Simulation summary

α-quartz SiO2(10-10) with 7.6 vicinal silanols per nm², band of the O-H stretch of hydrogen-bonded OH bonded to Si (3 modes per cell) at the reacting site before the step O-H* + HfCl4 → O-HfCl3* + HCl, 1.3 nm² cell by rev-vdW-DF2 (remark: such values missed their lab check in r2SCAN+rVV10) => ω_harm (intensity-weighted mean) 3244 cm⁻¹